bixbyite indium oxide, point defect Co<sub>In</sub>, on the In site with 6 O neighbours at a mean 2.18 Å, net spin 4 μB at charge 0 and 3 μB at charge -1 by r2SCAN meta-GGA (remark: the spin is unsure; a lower electronic state was found; one charge would lose its carrier to a band; the host also self-traps holes; such energies were too low in their lab check) -> vertical emission energy if radiative (hole capture at charge -1) 1.04 eV
rutile titanium dioxide, point defect Ru<sub>Ti</sub>, net spin 1 μB at charge -1 and 0 μB at charge -2 by HISS (remark: depends on the cell's size; the host also self-traps holes; such values missed their lab check) -> vertical emission energy if radiative (hole capture at charge -2) 2.77 eV, vertical photoionization energy (hole release from charge -1) 4.08 eV
monoclinic hafnium oxide (space group No. 14), nearest-neighbor W<sub>Hf</sub>–H<sub>i</sub> pair, net spin 1 μB at charge 0 and 2 μB at charge -1 by HISS (remark: the host also self-traps holes; such values missed their lab check) -> vertical emission energy if radiative (hole capture at charge -1) 3.77 eV, vertical photoionization energy (hole release from charge 0) 6.57 eV
hexagonal gallium nitride, nearest-neighbor Be<sub>Ga</sub>–V<sub>N</sub> pair, net spin 0 μB at charge +2 and 1 μB at charge +1 by HISS (remark: one charge is never the lowest (negative U); such values missed their lab check) -> vertical emission energy if radiative (electron capture at charge +2) 1.38 eV, vertical photoionization energy (electron release from charge +1) 3.51 eV, vertical emission energy if radiative (hole capture at charge +1) 0.55 eV, vertical photoionization energy (hole release from charge +2) 2.68 eV
silicon-I, nearest-neighbor C<sub>Si</sub>–Fe<sub>i</sub> pair, net spin 3 μB at charge +1 and 2 μB at charge 0, in a metastable form at charge +1 by HISS (remark: the pair isn't bound at some charges; such values missed their lab check) -> vertical emission energy if radiative (electron capture at charge +1) 0.17 eV, vertical photoionization energy (electron release from charge 0) 0.44 eV, vertical emission energy if radiative (hole capture at charge 0) 0.99 eV, vertical photoionization energy (hole release from charge +1) 1.25 eV
low quartz (silica), nearest-neighbor C<sub>O</sub>–Li<sub>i</sub> pair, net spin 2 μB at charge +1 and 1 μB at charge 0, in a metastable form at charge 0 by HISS (remark: the pair isn't bound at some charges; such values missed their lab check) -> vertical emission energy if radiative (electron capture at charge +1) 3.33 eV, vertical photoionization energy (electron release from charge 0) 6.10 eV, vertical emission energy if radiative (hole capture at charge 0) 2.87 eV, vertical photoionization energy (hole release from charge +1) 5.65 eV
monoclinic IGZO (space group No. 10), nearest-neighbor Si<sub>Ga</sub>–F<sub>i</sub> pair, with its cations ordered, net spin 1 μB at charge +1 and 0 μB at charge 0, in a metastable form at charge 0 by HSE06 hybrid DFT (remark: the same atoms are lower as another defect; such energies were too low in their lab check) -> vertical emission energy if radiative (electron capture at charge +1) 0.35 eV, vertical photoionization energy (hole release from charge +1) 2.67 eV
sapphire (alumina), point defect Na<sub>Al</sub>, net spin 2 μB at charge +2 and 3 μB at charge +1, in a metastable form at charge +1 by HSE06 hybrid DFT (remark: the spin is unsure; a lower electronic state was found; such energies were too low in their lab check) -> vertical emission energy if radiative (electron capture at charge +2) 2.78 eV, vertical photoionization energy (hole release from charge +2) 5.34 eV
c-boron nitride, point defect V<sub>B</sub>, net spin 3 μB at charge 0 and 2 μB at charge -1 by HSE06 hybrid DFT (remark: such energies were too low in their lab check) -> vertical emission energy if radiative (electron capture at charge 0) 3.06 eV, vertical photoionization energy (electron release from charge -1) 4.01 eV, vertical emission energy if radiative (hole capture at charge -1) 1.78 eV, vertical photoionization energy (hole release from charge 0) 2.73 eV
4H-silicon carbide, nearest-neighbor C<sub>Si</sub>–Cl<sub>C</sub> pair, on the hexagonal site of C and the quasi-cubic site of Si, net spin 0 μB at charge +3 and 1 μB at charge +2, in a metastable form at charge +2 by HSE06 hybrid DFT (remark: such energies were too low in their lab check) -> vertical emission energy if radiative (electron capture at charge +3) 1.83 eV, vertical photoionization energy (electron release from charge +2) 2.58 eV, vertical emission energy if radiative (hole capture at charge +2) 0.56 eV, vertical photoionization energy (hole release from charge +3) 1.31 eV
2H-aluminum nitride, nearest-neighbor Ca<sub>Al</sub>–V<sub>Al</sub> pair, net spin 2 μB at charge -2 and 1 μB at charge -3, in a metastable form at charge -2 by DD-r²SCAN (remark: the pair isn't bound at some charges; such values missed their lab check) -> vertical emission energy if radiative (electron capture at charge -2) 2.61 eV, vertical photoionization energy (electron release from charge -3) 4.23 eV, vertical emission energy if radiative (hole capture at charge -3) 2.42 eV, vertical photoionization energy (hole release from charge -2) 4.04 eV
diamond (carbon), point defect Mg<sub>C</sub>, net spin 2 μB at charge 0 and 1 μB at charge -1 by DD-r²SCAN (remark: such values missed their lab check) -> vertical emission energy if radiative (electron capture at charge 0) 3.19 eV, vertical photoionization energy (electron release from charge -1) 3.50 eV, vertical emission energy if radiative (hole capture at charge -1) 2.09 eV, vertical photoionization energy (hole release from charge 0) 2.40 eV